Computed values

Task: estimate the PBE0-D3(BJ)//ωB97X-D3(BJ) result for the pre-reactive complex for gas-phase ligand exchange between ScBr3 and BCl3 to form ScBr2Cl and BBrCl2 (spin multiplicity 1) (remark: not checked against measurements).
Answer: enthalpy at 298 K relative to the separated reactants -54.1 kJ/mol

Q: What does r²SCAN-D4//ωB97X-D3(BJ) give for the product complex of the gas-phase ligand exchange Co(tmeda)Cl2 + Zn(C2H5)2 → Co(tmeda)(C2H5)Cl + Zn(C2H5)Cl (quartet; tmeda: tetramethylethylenediamine) (remark: not checked against measurements)?
A: The enthalpy at 298 K relative to the separated reactants is -52.0 kJ/mol.

Task: estimate the ωB97M-V//ωB97X-D3(BJ) result for the reactant complex for gas-phase abstraction from Al(CH3)2Cl by GeH3 to give Al(CH3)2 and GeH3Cl (multiplicity = 2) (remark: not checked against measurements).
Answer: enthalpy at 298 K relative to the separated reactants -22.0 kJ/mol

Task: estimate the ωB97M-V//ωB97X-D3(BJ) result for the reactant complex of the gas-phase protolysis Ni(EtCp)2 + N2H4 → Ni(NH2NH)(EtCp) + EtCpH (triplet; EtCpH: 1-ethylcyclopentadiene) (remark: not checked against measurements).
Answer: enthalpy at 298 K relative to the separated reactants -14.8 kJ/mol

Task: estimate the PW6B95-D3(BJ)//ωB97X-D3(BJ) result for an intermediate of the gas-phase ligand exchange Rh(EtCp)(CO)2 + Al(CH3)3 → Rh(CH3)(CO)2 + Al(EtCp)(CH3)2 (in the singlet state, with the new bonds and those yet to be cleaved) (remark: not checked against measurements).
Answer: enthalpy at 298 K relative to the separated reactants 17.1 kJ/mol

Task: estimate the PBE0-D3(BJ)//ωB97X-D3(BJ) result for the reactant complex (RC) of the protolysis GaF3(g) + HBr(g) → GaBrF2(g) + HF(g) (spin multiplicity 1) (remark: not checked against measurements).
Answer: enthalpy at 298 K relative to the separated reactants -45.9 kJ/mol

Task: estimate the PBE0-D3(BJ)//ωB97X-D3(BJ) result for the product complex of the gas-phase ligand exchange Rh(hfac)(CO)2 + Al(CH3)2Cl → RhCl(CO)2 + Al(hfac)(CH3)2 (singlet; hfac: hexafluoroacetylacetonate) (remark: not checked against measurements).
Answer: enthalpy at 298 K relative to the separated reactants -130.9 kJ/mol

Q: What does PW6B95-D3(BJ)//ωB97X-D3(BJ) give for the reactant complex of the gas-phase protolysis Pt(CH3)2(cod) + HBr → Pt(CH3)(cod)Br + CH4 (singlet; cod: 1,5-cyclooctadiene) (remark: not checked against measurements)?
A: The enthalpy at 298 K relative to the separated reactants is -29.9 kJ/mol.